Calculated properties

Task: estimate the HSE06 on r2SCAN geometries result for an O atom (of a hydroxyl; neighbours Zn at 1.99 Å (which has 4 O), In at 2.19 Å (4 O), In at 2.35 Å (6 O); H at 1.010 Å; 1.01 Å from the defect) at an O vacancy holding two H (charge +2; as one H on metal and a hydroxyl; the missing O was bonded to 2 In and 1 Zn; nearest metals Zn at 1.9 Å, In at 2.0 Å, In at 2.3 Å, In at 3.2 Å and In at 3.4 Å) in a-In-Zn-O (cation ratio In:Zn = 1:1) (remark: such values missed their lab check; a learned potential made the glass).
Answer: ¹⁷O quadrupolar coupling constant C_Q -4.04 MHz and EFG asymmetry parameter η 0.52

Q: What does HSE06 on r2SCAN geometries give for an O atom (bonded to 3 In and 1 Ga; to 2 In and 1 Ga without the defect; 3.76 Å from the defect) at interstitial H (charge -1; as H on metal; nearest metals Ga at 1.8 Å, In at 2.0 Å, In at 2.7 Å, In at 3.1 Å and In at 3.4 Å) in a-In-Ga-O (cation ratio In:Ga = 1:1) (remark: such values missed their lab check; a learned potential made the glass; usually not the lowest form at this charge; includes a lasting rearrangement of the glass; the sign means little, as η is near 1)?
A: The ¹⁷O quadrupolar coupling constant C_Q is 3.12 MHz.

Task: estimate the HSE06 on r2SCAN geometries result for an O atom (bonded to 2 Ga and 1 Zn at 1.84 to 1.96 Å) in amorphous phase of In-Ga-Zn-O with 1:3:2 cation stoichiometry (pristine structure from quench run 1) (remark: such values missed their lab check; a learned potential made the glass; the sign means little, as η is near 1).
Answer: ¹⁷O quadrupolar coupling constant C_Q -2.62 MHz

Task: estimate the HSE06 on r2SCAN geometries result for an O atom (bonded to 1 In and 2 Ga; 3.93 Å from the defect) at an O vacancy holding two H (charge 0; as two H on metals; the missing O was bonded to 3 In; nearest metals In at 1.9 Å, In at 2.2 Å, In at 2.3 Å, Zn at 2.9 Å and Zn at 3.2 Å) in amorphous In-Ga-Zn oxide (In:Ga:Zn = 4:2:3) (remark: such values missed their lab check; a learned potential made the glass).
Answer: ¹⁷O quadrupolar coupling constant C_Q 5.59 MHz

Task: estimate the r²SCAN result for an O atom (bonded to 1 Ga and 2 Zn; 2.84 Å from the defect) at interstitial H (charge -1; as H on metal; nearest metals Zn at 1.6 Å, Zn at 1.7 Å, Zn at 2.9 Å, Ga at 3.0 Å and Zn at 3.2 Å) in a-Ga-Zn-O (cation ratio Ga:Zn = 1:2) (remark: such values missed their lab check; a learned potential made the glass; usually not the lowest form at this charge).
Answer: ¹⁷O quadrupolar coupling constant C_Q 4.57 MHz and EFG asymmetry parameter η 0.52

Task: estimate the HSE06 on r2SCAN geometries result for an O atom (bonded to 1 In, 2 Ga and 1 Zn; 3.51 Å from the defect) at an O vacancy holding two H (charge +2; as one H on metal and a hydroxyl; the missing O was bonded to 2 In and 1 Ga; nearest metals In at 2.1 Å, In at 2.4 Å, Ga at 2.4 Å, Ga at 3.2 Å and Zn at 3.5 Å) in amorphous In-Ga-Zn oxide (In:Ga:Zn = 3:1:2) (remark: such values missed their lab check; a learned potential made the glass).
Answer: ¹⁷O quadrupolar coupling constant C_Q -2.37 MHz

Q: What does LAK on r2SCAN geometries give for an O atom (neighbours Ga at 1.87 Å (which has 4 O), Zn at 2.09 Å (3 O), In at 2.09 Å (6 O); 3.26 Å from the defect) at an O vacancy (charge 0; the missing O was bonded to 2 Ga and 1 Zn; nearest metals Ga at 2.3 Å, Zn at 2.7 Å, Ga at 3.1 Å, Ga at 3.2 Å and Zn at 3.5 Å) in amorphous InGaZnO4 (remark: such values missed their lab check; a learned potential made the glass; includes a lasting rearrangement of the glass)?
A: The ¹⁷O quadrupolar coupling constant C_Q is 3.53 MHz and the EFG asymmetry parameter η is 0.67.

Q: What does LAK on r2SCAN geometries give for an O atom (bonded to 1 In, 1 Ga and 2 Zn; 2.46 Å from the defect) at interstitial H (charge +1; as a hydroxyl; nearest metals Zn at 2.3 Å, In at 2.6 Å, In at 2.8 Å, Ga at 2.8 Å and Zn at 3.3 Å) in amorphous phase of In-Ga-Zn-O with 1:1:2 cation stoichiometry (remark: such values missed their lab check; a learned potential made the glass)?
A: The ¹⁷O quadrupolar coupling constant C_Q is -3.52 MHz.

Task: estimate the r²SCAN result for an O atom (bonded to 1 In and 2 Ga; 3.42 Å from the defect) at interstitial H (charge -1; as H on metal; nearest metals Ga at 1.6 Å, Ga at 2.6 Å, Ga at 3.1 Å, Ga at 3.2 Å and Ga at 3.3 Å) in a-In-Ga-O (cation ratio In:Ga = 1:5) (remark: such values missed their lab check; a learned potential made the glass; usually not the lowest form at this charge).
Answer: ¹⁷O quadrupolar coupling constant C_Q 6.85 MHz and EFG asymmetry parameter η 0.16

Task: estimate the r2SCAN with semicore states result for an O atom (bonded to 3 In at 2.07 to 2.16 Å) in amorphous In-Ga-Zn oxide (In:Ga:Zn = 2:1:2) (defect-free, quenched sample 2) (remark: such values missed their lab check; a learned potential made the glass).
Answer: ¹⁷O quadrupolar coupling constant C_Q 4.91 MHz

Q: What does HSE06 on r2SCAN geometries give for an O atom (bonded to 2 In and 2 Zn; 3.46 Å from the defect) at an O vacancy (charge 0; the missing O was bonded to 4 In; nearest metals In at 1.9 Å, In at 2.2 Å, In at 2.6 Å, In at 2.7 Å and Zn at 3.2 Å) in amorphous phase of In-Ga-Zn-O with 2:1:1 cation stoichiometry (remark: such values missed their lab check; a learned potential made the glass)?
A: The ¹⁷O quadrupolar coupling constant C_Q is 2.19 MHz.

Task: estimate the HSE06 on r2SCAN geometries result for an O atom (bonded to 1 Ga and 2 Zn; 3.97 Å from the defect) at an O vacancy holding one H (charge +1; as H on metal; the missing O was bonded to 2 Ga and 1 Zn; nearest metals Zn at 1.9 Å, Ga at 2.1 Å, Ga at 2.2 Å, Ga at 3.2 Å and Zn at 3.2 Å) in a-Ga-Zn-O (cation ratio Ga:Zn = 1:1) (remark: such values missed their lab check; a learned potential made the glass).
Answer: ¹⁷O quadrupolar coupling constant C_Q 5.28 MHz